Relaxed structures from a DFT study of In on S's site in free-standing monolayer 1T-SnS2

They can include metastable forms and reference structures, such as a clean host or a free molecule. Learned potentials proposed many of the starting structures, and made any amorphous part.

A slab (InS71Sn36, charge -1, net moment 2 μB), relaxed in r2SCAN+rVV10:
108
Lattice="21.931 0 0 -10.9655 18.9928 0 0 0 19" pbc="T T F"
S 2.024 0.997 7.328
S 19.908 0.995 7.324
S 0.002 4.319 7.408
S 18.216 4.25 7.545
S 16.406 1.049 7.582
S 5.525 1.051 7.582
S 9.151 1.057 7.597
S 12.78 1.056 7.598
S 3.713 4.25 7.552
S 7.323 4.228 7.608
S 10.965 4.228 7.614
S 14.606 4.227 7.605
S -1.842 7.405 7.57
S 1.842 7.404 7.574
S 5.492 7.392 7.612
S 9.14 7.394 7.622
S 12.789 7.394 7.619
S 16.438 7.393 7.606
S -3.661 10.555 7.597
S 0.001 10.558 7.583
S 3.661 10.555 7.602
S 7.317 10.56 7.625
S 10.964 10.565 7.631
S 14.613 10.561 7.62
S -5.478 13.708 7.608
S -1.827 13.709 7.59
S 1.829 13.709 7.593
S 5.478 13.709 7.613
S 9.146 13.738 7.649
S 12.783 13.739 7.647
S -7.296 16.848 7.612
S 7.296 16.848 7.615
S -3.644 16.867 7.586
S 0.001 16.879 7.587
S 3.644 16.867 7.59
S 10.965 16.88 7.636
Sn 0.002 0.214 8.687
Sn 1.852 3.159 8.868
Sn 20.078 3.159 8.857
Sn -0.001 6.314 9.012
Sn -1.826 15.823 9.049
Sn -7.3 18.988 9.03
Sn 7.302 18.99 9.033
Sn 5.491 3.152 9.061
Sn 9.14 3.165 9.076
Sn 12.79 3.165 9.075
Sn 16.44 3.152 9.058
Sn -3.646 6.332 9.059
Sn 3.644 6.331 9.064
Sn 7.307 6.33 9.082
Sn 10.965 6.335 9.085
Sn 14.623 6.33 9.077
Sn -5.482 9.498 9.074
Sn -1.825 9.49 9.051
Sn 1.824 9.49 9.054
Sn 5.481 9.498 9.08
Sn 9.138 9.503 9.092
Sn 12.792 9.503 9.09
Sn -7.308 12.67 9.088
Sn -3.654 12.657 9.064
Sn 0 12.655 9.052
Sn 3.654 12.657 9.069
Sn 7.308 12.67 9.093
Sn 10.965 12.678 9.107
Sn -5.475 15.824 9.077
Sn 1.826 15.823 9.052
Sn 5.475 15.826 9.082
Sn -9.135 15.859 9.128
Sn 9.136 15.859 9.129
Sn -3.644 18.985 9.054
Sn 0 18.989 9.06
Sn 3.645 18.986 9.057
S 3.676 2.077 10.498
S 7.32 2.114 10.532
S 10.965 2.106 10.539
S 14.61 2.116 10.531
S 18.257 2.081 10.494
S -1.813 5.291 10.481
S 1.81 5.292 10.486
S 5.476 5.268 10.53
S 9.139 5.28 10.547
S 12.792 5.28 10.545
S 16.454 5.269 10.525
S -3.658 8.436 10.527
S -0.001 8.431 10.502
S 3.655 8.436 10.532
S 14.621 8.44 10.546
S -5.474 11.6 10.542
S -1.825 11.602 10.522
S 1.823 11.602 10.525
S 5.473 11.601 10.548
S -3.639 14.763 10.53
S -0.001 14.767 10.517
S 3.639 14.764 10.535
S -5.447 17.943 10.513
S -1.815 17.932 10.522
S 1.815 17.933 10.524
S 5.448 17.946 10.516
S 7.31 8.44 10.55
S 10.966 8.442 10.555
S 9.137 11.605 10.563
S 12.795 11.605 10.561
S -7.291 14.749 10.557
S 7.292 14.749 10.561
S 10.966 14.784 10.581
S -8.956 17.884 10.622
S 8.956 17.882 10.625
In -0.003 0.662 11.676

A slab (InS71Sn36, charge -1, net moment 2 μB), relaxed in HSE06:
108
Lattice="21.9573 0 0 -10.9787 19.0156 0 0 0 19" pbc="T T F"
S 2.021 0.972 7.287
S 19.936 0.972 7.287
S 0 4.341 7.316
S 5.528 1.046 7.526
S 16.429 1.045 7.526
S 9.16 1.057 7.528
S 12.797 1.056 7.528
S 7.334 4.231 7.534
S 10.979 4.233 7.539
S 14.623 4.231 7.533
S 3.731 4.259 7.467
S 18.226 4.258 7.466
S -1.848 7.424 7.483
S 1.848 7.424 7.484
S 5.502 7.407 7.532
S 9.152 7.408 7.549
S 12.804 7.407 7.548
S 16.455 7.407 7.53
S -3.669 10.575 7.522
S 0 10.578 7.5
S 3.669 10.575 7.523
S -1.832 13.73 7.52
S 1.832 13.73 7.521
S -3.651 16.885 7.529
S 0 16.899 7.518
S 3.651 16.885 7.53
S 7.329 10.58 7.559
S 10.978 10.585 7.575
S 14.628 10.58 7.558
S -5.488 13.731 7.553
S 5.488 13.731 7.555
S 9.16 13.764 7.613
S 12.797 13.764 7.612
S -7.307 16.865 7.578
S 7.307 16.864 7.579
S 10.978 16.903 7.632
Sn 0 0.218 8.675
Sn 1.863 3.175 8.758
Sn 20.094 3.175 8.758
Sn 0 6.329 8.907
Sn 5.501 3.154 8.978
Sn 9.152 3.17 8.987
Sn 12.805 3.17 8.987
Sn 16.457 3.154 8.977
Sn -3.649 6.347 8.963
Sn 3.649 6.347 8.964
Sn 7.316 6.339 8.989
Sn 10.979 6.344 8.995
Sn 14.641 6.339 8.988
Sn -5.488 9.512 8.986
Sn -1.827 9.506 8.951
Sn 1.827 9.506 8.952
Sn 5.488 9.512 8.988
Sn 9.15 9.515 9.011
Sn 12.807 9.515 9.01
Sn -7.315 12.686 9.023
Sn -3.658 12.675 8.981
Sn 0 12.674 8.961
Sn 3.658 12.675 8.983
Sn 7.315 12.686 9.025
Sn -5.48 15.845 9.015
Sn -1.828 15.844 8.969
Sn 1.828 15.844 8.969
Sn 5.48 15.845 9.016
Sn -7.31 19.011 8.981
Sn -3.647 19.009 8.977
Sn 0 19.013 8.974
Sn 3.647 19.009 8.978
Sn 7.31 19.011 8.981
Sn 10.979 12.694 9.051
Sn -9.141 15.877 9.095
Sn 9.141 15.877 9.096
S 3.687 2.095 10.404
S 7.337 2.121 10.434
S 10.979 2.113 10.435
S 14.62 2.122 10.433
S 18.27 2.095 10.404
S -1.816 5.317 10.367
S 1.815 5.317 10.368
S 5.483 5.281 10.419
S 9.151 5.288 10.44
S 12.807 5.288 10.439
S 16.475 5.281 10.418
S 0 8.448 10.382
S 7.316 8.449 10.445
S 14.641 8.449 10.443
S -3.659 8.453 10.417
S 3.659 8.453 10.418
S -5.474 11.608 10.448
S -1.824 11.614 10.415
S 1.823 11.614 10.416
S 5.474 11.608 10.45
S -3.637 14.779 10.439
S 0 14.783 10.417
S 3.636 14.779 10.441
S -5.437 17.966 10.434
S -1.813 17.955 10.426
S 1.813 17.956 10.426
S 5.437 17.966 10.434
S 10.979 8.449 10.455
S 9.145 11.611 10.479
S 12.813 11.611 10.478
S -7.284 14.753 10.488
S 7.285 14.753 10.489
S 10.979 14.791 10.524
S -8.922 17.88 10.585
S 8.923 17.88 10.586
In 0.001 0.568 11.713

A slab (InS71Sn36, charge -2, net moment 1 μB), relaxed in r2SCAN+rVV10:
108
Lattice="21.931 0 0 -10.9655 18.9928 0 0 0 19" pbc="T T F"
S 19.874 0.95 7.423
S 2.002 0.997 7.358
S 0.022 4.412 7.417
S 5.51 1.048 7.619
S 9.148 1.056 7.639
S 7.328 4.228 7.641
S 3.735 4.269 7.558
S -1.854 7.421 7.627
S 1.85 7.441 7.608
S 5.5 7.403 7.644
S -3.661 10.566 7.638
S -0.004 10.577 7.618
S 3.67 10.574 7.645
S -1.831 13.721 7.631
S 1.83 13.72 7.64
S -3.649 16.87 7.628
S -0.002 16.884 7.635
S 16.409 1.05 7.684
S 12.784 1.051 7.658
S 10.979 4.222 7.662
S 14.65 4.215 7.698
S 9.148 7.392 7.662
S 12.808 7.383 7.675
S 16.462 7.364 7.685
S 7.32 10.563 7.676
S 10.97 10.562 7.682
S 14.621 10.551 7.666
S -5.48 13.717 7.651
S 5.477 13.712 7.677
S 9.142 13.732 7.719
S 12.785 13.729 7.704
S 7.284 16.843 7.708
S 10.961 16.812 7.685
S -7.305 16.852 7.663
S 3.641 16.871 7.657
S 18.329 4.184 7.77
Sn -0.033 0.166 8.689
Sn 1.807 3.213 8.815
Sn -0.004 6.325 9.048
Sn 3.639 0.008 9.083
Sn 7.31 0 9.093
Sn 10.965 0.002 9.109
Sn 18.275 0.008 9.144
Sn 5.47 3.154 9.09
Sn 9.137 3.165 9.115
Sn 12.805 3.161 9.135
Sn 3.637 6.342 9.086
Sn 7.306 6.328 9.113
Sn 10.975 6.33 9.128
Sn -5.47 9.489 9.121
Sn -1.823 9.492 9.096
Sn 1.828 9.504 9.089
Sn 5.482 9.499 9.124
Sn 9.143 9.498 9.138
Sn 12.801 9.494 9.137
Sn -7.304 12.665 9.134
Sn -3.657 12.661 9.104
Sn -0.002 12.662 9.09
Sn 3.655 12.664 9.12
Sn -5.484 15.835 9.123
Sn -1.831 15.831 9.093
Sn 1.826 15.83 9.105
Sn 3.653 18.99 9.138
Sn -1.689 3.105 9.224
Sn 16.489 3.14 9.194
Sn -3.613 6.307 9.168
Sn 14.647 6.317 9.153
Sn 7.307 12.667 9.157
Sn 10.967 12.673 9.167
Sn 5.474 15.827 9.158
Sn -9.137 15.855 9.195
Sn 9.124 15.854 9.213
S 3.641 2.1 10.511
S 1.825 5.298 10.509
S 0.021 8.461 10.537
S 7.305 2.125 10.565
S 10.949 2.109 10.585
S 14.579 2.116 10.615
S 5.474 5.275 10.554
S 9.137 5.281 10.583
S 12.786 5.282 10.603
S 16.449 5.284 10.639
S -1.777 5.459 10.646
S 3.666 8.439 10.57
S 7.314 8.433 10.589
S 10.968 8.436 10.599
S 14.622 8.445 10.6
S -3.663 8.469 10.585
S -5.471 11.606 10.585
S -1.825 11.615 10.562
S 1.825 11.614 10.567
S 5.47 11.592 10.602
S 9.142 11.589 10.619
S 12.8 11.594 10.61
S -7.286 14.736 10.606
S 7.288 14.722 10.64
S -3.643 14.769 10.572
S -0.007 14.771 10.561
S 3.628 14.755 10.595
S 10.969 14.764 10.649
S -1.823 17.94 10.564
S 1.8 17.932 10.583
S 5.431 17.92 10.603
S -5.448 17.955 10.555
S 18.149 2.005 10.693
S -8.9 17.844 10.709
S 8.93 17.837 10.738
In 0.012 0.632 11.642

A slab (InS71Sn36, charge -2, net moment 1 μB), relaxed in r2SCAN+rVV10:
108
Lattice="21.931 0 0 -10.9655 18.9928 0 0 0 19" pbc="T T F"
S 2.008 1.009 7.358
S 19.867 0.965 7.431
S 0.018 4.424 7.428
S 5.514 1.061 7.634
S 3.74 4.284 7.564
S -1.858 7.435 7.645
S 1.849 7.457 7.617
S -0.006 10.593 7.635
S -3.647 16.884 7.65
S 9.151 1.072 7.666
S 12.783 1.068 7.691
S 16.404 1.067 7.708
S 7.333 4.242 7.662
S 10.981 4.237 7.697
S 14.647 4.23 7.733
S 5.504 7.418 7.658
S 9.152 7.405 7.689
S 12.809 7.396 7.71
S 16.459 7.378 7.716
S -3.663 10.579 7.662
S 3.67 10.589 7.658
S 7.322 10.577 7.692
S 10.972 10.573 7.706
S 14.621 10.562 7.694
S -5.479 13.729 7.672
S -1.831 13.736 7.654
S 1.828 13.737 7.66
S 5.476 13.728 7.692
S 9.143 13.745 7.73
S 12.787 13.74 7.719
S 10.962 16.825 7.688
S -7.301 16.864 7.674
S -0.002 16.901 7.663
S 3.639 16.888 7.681
S 7.28 16.859 7.721
S 18.323 4.2 7.793
Sn -0.032 0.182 8.687
Sn 1.811 3.225 8.813
Sn 3.638 0.022 9.091
Sn 7.309 0.014 9.114
Sn 10.965 0.016 9.14
Sn 5.47 3.168 9.103
Sn 9.137 3.18 9.144
Sn -0.004 6.338 9.059
Sn 7.306 6.343 9.134
Sn 3.637 6.356 9.094
Sn -1.823 9.505 9.116
Sn 1.827 9.518 9.101
Sn 5.481 9.513 9.138
Sn -3.656 12.675 9.127
Sn -0.001 12.676 9.11
Sn 3.654 12.678 9.136
Sn -5.484 15.848 9.141
Sn -1.831 15.845 9.118
Sn 1.826 15.845 9.13
Sn 14.619 0.012 9.167
Sn 18.275 0.024 9.158
Sn -1.694 3.12 9.238
Sn 12.805 3.175 9.172
Sn 16.488 3.154 9.223
Sn -3.613 6.321 9.193
Sn 10.975 6.345 9.163
Sn 14.647 6.331 9.19
Sn -5.469 9.503 9.15
Sn 9.142 9.513 9.161
Sn 12.801 9.508 9.168
Sn -7.304 12.68 9.155
Sn 7.306 12.682 9.171
Sn 10.967 12.688 9.183
Sn 5.474 15.841 9.176
Sn -9.137 15.87 9.202
Sn 9.124 15.87 9.218
S 3.636 2.114 10.518
S 1.825 5.308 10.514
S 7.299 2.139 10.586
S 10.946 2.122 10.618
S 14.581 2.129 10.648
S 5.469 5.288 10.567
S 9.132 5.296 10.611
S 12.785 5.297 10.64
S 7.311 8.448 10.608
S -3.659 8.484 10.61
S 0.024 8.473 10.551
S 3.665 8.452 10.58
S 10.965 8.454 10.629
S 14.623 8.462 10.633
S -5.471 11.623 10.61
S -1.823 11.627 10.583
S 1.826 11.625 10.582
S 5.47 11.606 10.616
S 9.141 11.607 10.636
S 12.798 11.613 10.633
S -7.288 14.754 10.622
S -3.645 14.784 10.594
S -0.007 14.783 10.585
S 3.63 14.767 10.615
S 1.801 17.944 10.612
S 5.437 17.932 10.624
S -5.453 17.97 10.571
S -1.826 17.953 10.59
S 18.15 2.014 10.715
S 16.453 5.298 10.67
S -1.772 5.471 10.663
S 7.291 14.738 10.653
S 10.968 14.782 10.658
S -8.907 17.862 10.714
S 8.94 17.855 10.744
In 0.01 0.654 11.642

A slab (InS71Sn36, charge -2, net moment 3 μB), relaxed in r2SCAN+rVV10:
108
Lattice="21.931 0 0 -10.9655 18.9928 0 0 0 19" pbc="T T F"
S 19.902 0.984 7.338
S 2.026 0.99 7.359
S 0.004 4.322 7.417
S 5.531 1.049 7.637
S 16.398 1.048 7.616
S 12.787 1.06 7.642
S 3.717 4.248 7.582
S 14.606 4.213 7.637
S 18.221 4.244 7.571
S -1.849 7.415 7.596
S 1.854 7.414 7.601
S 5.486 7.401 7.647
S 16.448 7.401 7.639
S -3.663 10.549 7.643
S 3.665 10.546 7.644
S 0 10.564 7.626
S -1.819 13.719 7.65
S 1.816 13.718 7.646
S -0.002 16.864 7.646
S 3.642 16.862 7.641
S 9.139 1.061 7.652
S 7.326 4.213 7.65
S 10.964 4.224 7.656
S 9.154 7.403 7.662
S 12.777 7.405 7.658
S 7.317 10.564 7.672
S 10.967 10.556 7.681
S 14.614 10.566 7.672
S -5.491 13.719 7.673
S 5.49 13.714 7.664
S 9.138 13.746 7.704
S 12.796 13.749 7.71
S -7.294 16.839 7.679
S 7.295 16.833 7.663
S -3.646 16.865 7.655
S 10.966 16.869 7.686
Sn -0.006 0.216 8.698
Sn 1.847 3.162 8.889
Sn 20.093 3.152 8.874
Sn 0 6.32 9.031
Sn 5.49 3.153 9.106
Sn 9.141 3.165 9.125
Sn 12.792 3.164 9.115
Sn 16.443 3.151 9.087
Sn -3.643 6.328 9.084
Sn 3.647 6.333 9.095
Sn 7.31 6.331 9.123
Sn 10.967 6.335 9.126
Sn 14.624 6.33 9.112
Sn -5.48 9.497 9.118
Sn -1.825 9.493 9.091
Sn 1.826 9.493 9.093
Sn 5.482 9.498 9.123
Sn 9.14 9.503 9.141
Sn 12.793 9.502 9.138
Sn -3.653 12.658 9.126
Sn 0 12.656 9.109
Sn 3.653 12.657 9.122
Sn 7.308 12.669 9.148
Sn -1.826 15.823 9.119
Sn 1.825 15.822 9.112
Sn 5.473 15.822 9.135
Sn -7.3 18.988 9.089
Sn -3.643 18.985 9.119
Sn -0.001 18.988 9.117
Sn 3.641 18.984 9.102
Sn 7.296 18.986 9.067
Sn -7.308 12.67 9.153
Sn 10.966 12.677 9.167
Sn -5.473 15.824 9.15
Sn -9.136 15.86 9.196
Sn 9.134 15.857 9.186
S 3.663 2.09 10.538
S 18.268 2.084 10.519
S -1.808 5.28 10.498
S 1.808 5.288 10.508
S -0.001 8.434 10.536
S 7.318 2.12 10.586
S 10.969 2.12 10.59
S 14.618 2.118 10.57
S 5.462 5.264 10.571
S 9.15 5.272 10.594
S 12.787 5.27 10.586
S 16.47 5.26 10.557
S -3.653 8.427 10.565
S 3.654 8.432 10.571
S 10.968 8.439 10.603
S 14.626 8.447 10.591
S 7.307 8.45 10.598
S -5.481 11.588 10.602
S -1.811 11.588 10.579
S 1.811 11.59 10.578
S 5.482 11.591 10.601
S 9.124 11.598 10.621
S 12.807 11.596 10.622
S -7.292 14.75 10.628
S -3.638 14.775 10.603
S 0.002 14.764 10.582
S 3.638 14.776 10.594
S 7.29 14.751 10.618
S 10.962 14.799 10.646
S -5.444 17.943 10.582
S -1.825 17.927 10.59
S 1.828 17.927 10.582
S 5.442 17.943 10.563
S -8.969 17.892 10.681
S 8.956 17.889 10.67
In -0.023 0.682 11.662

A slab (InS71Sn36, charge -2, net moment 1 μB), relaxed in HSE06:
108
Lattice="21.9573 0 0 -10.9787 19.0156 0 0 0 19" pbc="T T F"
S 1.996 0.974 7.333
S 19.89 0.922 7.415
S 0.018 4.436 7.386
S 3.749 4.282 7.519
S 5.512 1.048 7.573
S 9.157 1.061 7.579
S 12.803 1.057 7.611
S 7.338 4.237 7.602
S 10.994 4.236 7.627
S -1.867 7.436 7.599
S 5.511 7.42 7.618
S 9.162 7.41 7.647
S 1.857 7.46 7.572
S -3.674 10.576 7.604
S -0.005 10.589 7.571
S 3.681 10.587 7.61
S -5.498 13.729 7.619
S -1.838 13.734 7.573
S 1.836 13.735 7.588
S -7.322 16.86 7.642
S -3.66 16.885 7.571
S -0.001 16.902 7.571
S 3.652 16.888 7.619
S 16.428 1.05 7.665
S 14.667 4.224 7.679
S 12.821 7.398 7.666
S 16.476 7.377 7.673
S 7.336 10.58 7.669
S 10.982 10.578 7.688
S 14.63 10.564 7.658
S 5.493 13.727 7.659
S 9.155 13.75 7.734
S 12.793 13.746 7.712
S 7.294 16.849 7.708
S 10.969 16.828 7.706
S 18.341 4.194 7.765
Sn -0.039 0.171 8.686
Sn 1.813 3.225 8.751
Sn 3.641 0.005 9.039
Sn 10.976 0.001 9.032
Sn 5.48 3.154 9.034
Sn -0.004 6.34 9.002
Sn 3.642 6.356 9.039
Sn -1.827 9.508 9.043
Sn 1.831 9.52 9.031
Sn -3.663 12.678 9.043
Sn -0.003 12.679 9.017
Sn 1.826 15.849 9.034
Sn -1.834 15.85 9.012
Sn -3.66 19.013 9.018
Sn 18.294 0.002 9.126
Sn 9.148 3.168 9.051
Sn 12.816 3.164 9.084
Sn -3.621 6.322 9.142
Sn 7.315 6.335 9.072
Sn 10.987 6.338 9.095
Sn 14.661 6.325 9.128
Sn -5.48 9.503 9.088
Sn 5.489 9.512 9.087
Sn 9.154 9.509 9.122
Sn 12.813 9.505 9.122
Sn -7.314 12.681 9.109
Sn 3.658 12.679 9.067
Sn 7.314 12.681 9.142
Sn 5.476 15.842 9.127
Sn -5.49 15.852 9.07
Sn 3.653 19.011 9.087
Sn -1.704 3.116 9.21
Sn 16.5 3.14 9.167
Sn 10.979 12.689 9.167
Sn -9.146 15.874 9.189
Sn 9.129 15.872 9.219
S 3.667 2.1 10.444
S 1.832 5.322 10.445
S 7.324 2.12 10.483
S 10.956 2.106 10.504
S 5.482 5.278 10.488
S 9.145 5.278 10.521
S 7.318 8.439 10.543
S -3.665 8.498 10.533
S 0.023 8.488 10.467
S 3.667 8.459 10.508
S -5.471 11.623 10.529
S -1.824 11.636 10.482
S 1.82 11.632 10.489
S -3.639 14.79 10.489
S -0.011 14.791 10.469
S 3.617 14.772 10.527
S 1.79 17.949 10.5
S -5.435 17.973 10.479
S -1.823 17.958 10.469
S 14.575 2.111 10.557
S 12.794 5.281 10.551
S 16.462 5.293 10.596
S -1.779 5.499 10.602
S 10.979 8.439 10.564
S 14.641 8.456 10.561
S 5.467 11.602 10.552
S 9.147 11.597 10.595
S 12.82 11.605 10.583
S 7.277 14.731 10.612
S -7.274 14.75 10.563
S 10.984 14.779 10.636
S 5.413 17.933 10.552
S 18.136 1.997 10.661
S 8.905 17.846 10.731
S -8.871 17.854 10.683
In 0.022 0.586 11.667

A slab (InS71Sn36, net moment 1 μB), relaxed in r2SCAN+rVV10:
108
Lattice="21.931 0 0 -10.9655 18.9928 0 0 0 19" pbc="T T F"
Sn 20.013 3.263 7.247
S 18.058 4.344 8.536
S 0.088 4.365 8.461
S 1.859 1.022 8.74
S 16.448 1.045 8.746
S 20.071 1.07 8.66
S -1.835 7.425 8.679
S 1.847 7.424 8.702
S 16.435 7.42 8.747
S -0.002 10.58 8.734
S 3.666 10.568 8.743
S 5.479 1.052 8.813
S 9.13 1.058 8.81
S 12.782 1.057 8.789
S 3.648 4.194 8.765
S 7.3 4.211 8.801
S 10.956 4.216 8.8
S 14.598 4.206 8.77
S 5.494 7.381 8.753
S 9.14 7.379 8.785
S 12.787 7.386 8.778
S 7.318 10.549 8.765
S -3.667 10.575 8.765
S 10.971 10.55 8.786
S 14.618 10.561 8.791
S -5.487 13.726 8.804
S -1.837 13.735 8.782
S 1.825 13.732 8.761
S 5.488 13.724 8.756
S 9.149 13.714 8.772
S 12.799 13.72 8.804
S -7.309 16.88 8.817
S -3.661 16.889 8.809
S -0.01 16.894 8.79
S 3.647 16.889 8.763
S 7.315 16.891 8.757
S 10.984 16.874 8.79
Sn -3.618 6.314 10.138
Sn -0.016 6.352 10.114
Sn 14.611 0 10.24
Sn 18.258 0.013 10.223
Sn 1.771 3.163 10.167
Sn 16.497 3.151 10.189
Sn 3.645 6.337 10.19
Sn 7.305 6.328 10.247
Sn 14.633 6.325 10.213
Sn -5.477 9.488 10.24
Sn -1.828 9.516 10.199
Sn 1.827 9.508 10.191
Sn 5.48 9.497 10.219
Sn 9.14 9.491 10.243
Sn 0 12.671 10.225
Sn 3.655 12.668 10.219
Sn 7.309 12.659 10.228
Sn 1.825 15.833 10.238
Sn 5.481 15.832 10.219
Sn 9.131 15.821 10.233
Sn -10.935 18.959 10.226
Sn 3.656 0.003 10.279
Sn 7.306 0.004 10.282
Sn 10.962 0.005 10.265
Sn 5.459 3.167 10.269
Sn 9.132 3.169 10.273
Sn 12.803 3.169 10.258
Sn 10.969 6.327 10.256
Sn 12.799 9.49 10.254
Sn -7.306 12.654 10.27
Sn -3.655 12.668 10.252
Sn 10.968 12.657 10.256
Sn -9.128 15.815 10.282
Sn -5.482 15.83 10.28
Sn -1.829 15.834 10.262
In -1.231 2.795 10.891
S -1.773 5.244 11.568
S 1.779 5.322 11.622
S 16.512 5.259 11.627
S -0.004 8.437 11.627
S 3.593 2.118 11.716
S 7.294 2.122 11.741
S 10.977 2.114 11.732
S 14.671 2.115 11.691
S 18.324 2.088 11.676
S 5.452 5.292 11.701
S 9.133 5.284 11.727
S 12.817 5.283 11.713
S -3.623 8.4 11.655
S 3.646 8.442 11.665
S 7.3 8.445 11.7
S 10.966 8.44 11.716
S 14.634 8.42 11.706
S -5.469 11.588 11.722
S -1.821 11.604 11.694
S 1.829 11.605 11.677
S 5.477 11.607 11.688
S 9.131 11.604 11.706
S 12.791 11.597 11.727
S -7.309 14.759 11.747
S -3.65 14.769 11.733
S 0.006 14.771 11.709
S 3.659 14.772 11.69
S 7.305 14.77 11.691
S 10.952 14.772 11.721
S -5.486 17.942 11.748
S -1.824 17.94 11.737
S 1.83 17.937 11.716
S 5.477 17.934 11.686
S 9.082 17.931 11.693
S -9.12 17.929 11.753

A slab (InS71Sn36, net moment 1 μB), relaxed in HSE06:
108
Lattice="21.9573 0 0 -10.9787 19.0156 0 0 0 19" pbc="T T F"
Sn 20.043 3.269 7.244
S 0.116 4.389 8.405
S 18.07 4.345 8.53
S 20.102 1.102 8.703
S -1.846 7.438 8.65
S 1.858 7.44 8.677
S 5.503 7.389 8.748
S 16.445 7.428 8.737
S -0.003 10.6 8.715
S 3.674 10.587 8.733
S 1.86 1.012 8.764
S 5.484 1.049 8.832
S 16.471 1.045 8.774
S 9.14 1.06 8.826
S 12.8 1.058 8.808
S 3.651 4.192 8.766
S 7.306 4.211 8.811
S 10.967 4.218 8.812
S 14.614 4.206 8.782
S 9.15 7.386 8.789
S 12.798 7.393 8.781
S -3.674 10.591 8.751
S 7.328 10.564 8.767
S 10.982 10.564 8.794
S 14.63 10.574 8.79
S -5.497 13.745 8.807
S 5.498 13.748 8.763
S 9.159 13.735 8.791
S 12.811 13.736 8.819
S -1.84 13.758 8.776
S 1.829 13.756 8.757
S -7.32 16.899 8.839
S -3.667 16.913 8.821
S -0.009 16.919 8.799
S 3.654 16.916 8.779
S 7.33 16.918 8.783
S 10.997 16.889 8.821
Sn 1.754 3.17 10.146
Sn -3.624 6.324 10.102
Sn -0.016 6.356 10.054
Sn 14.628 0.001 10.249
Sn 18.284 0.014 10.238
Sn 16.518 3.155 10.191
Sn 3.645 6.345 10.162
Sn 7.31 6.334 10.233
Sn 10.98 6.334 10.247
Sn 14.648 6.331 10.198
Sn -5.483 9.499 10.214
Sn -1.829 9.529 10.161
Sn 1.828 9.521 10.155
Sn 5.484 9.508 10.198
Sn 9.148 9.501 10.231
Sn 12.812 9.498 10.241
Sn -3.659 12.682 10.23
Sn -0.001 12.688 10.198
Sn 3.659 12.685 10.199
Sn 7.316 12.672 10.222
Sn 9.14 15.836 10.248
Sn 1.828 15.853 10.229
Sn 5.487 15.852 10.22
Sn 3.661 0.002 10.289
Sn 7.315 0.004 10.284
Sn 10.975 0.005 10.265
Sn 5.458 3.169 10.266
Sn 9.139 3.173 10.271
Sn 12.817 3.173 10.257
Sn -7.313 12.664 10.259
Sn 10.98 12.668 10.255
Sn -9.135 15.825 10.291
Sn -5.487 15.847 10.277
Sn -1.831 15.853 10.251
Sn -10.935 18.961 10.255
In -1.241 2.795 10.9
S -1.769 5.262 11.507
S 1.772 5.333 11.569
S 16.538 5.272 11.595
S -3.624 8.411 11.605
S -0.005 8.443 11.565
S 3.644 8.454 11.621
S -1.821 11.614 11.649
S 1.828 11.616 11.633
S 3.582 2.128 11.694
S 7.299 2.125 11.724
S 10.987 2.118 11.715
S 14.686 2.12 11.679
S 18.341 2.087 11.68
S 5.451 5.302 11.67
S 9.14 5.292 11.703
S 12.831 5.292 11.69
S 10.977 8.448 11.689
S 14.654 8.43 11.672
S 7.304 8.454 11.668
S -5.472 11.596 11.686
S 5.478 11.617 11.656
S 9.138 11.612 11.684
S 12.809 11.604 11.703
S -7.309 14.764 11.73
S -3.652 14.781 11.705
S 0.005 14.783 11.677
S 3.66 14.785 11.666
S 7.307 14.778 11.678
S 10.967 14.78 11.713
S 9.085 17.94 11.698
S -5.488 17.96 11.735
S -1.827 17.958 11.718
S 1.829 17.955 11.701
S 5.48 17.952 11.678
S -9.114 17.931 11.756
